[DFT (PBEsol)] TiNb2Pt (P4_2/mmc), Nb_Ti× defect, 32-site supercell, all Δμ = 0 relative to the elemental phases: defect formation energy = 0.37 eV
[PET-OMAD-S (machine-learned potential)] MgZn5S5Se (Pm), neutral S vacancy (site 3 of 5), 24-atom cell, from the pure elements: defect formation energy = 3.70 eV
[r2SCAN+rVV10] Sr3In7Ga4 (P-1), V_In× defect (4-fold site), 28-site supercell, all Δμ = 0 relative to the elemental phases: defect formation energy = 0.64 eV
[r2SCAN meta-GGA] Cs2UO2Cl4 (cesium uranyl tetrachloride) (C2/m), V_U× defect, 36-site supercell, all Δμ = 0 relative to the elemental phases (remark: doubtful: it includes the strain energy of another functional's geometry): defect formation energy = 16.20 eV